First-principles data

r2SCAN+D4 run on ThZrIr2Sb2 [R3m] finished: E_form = -1.05 eV atom⁻¹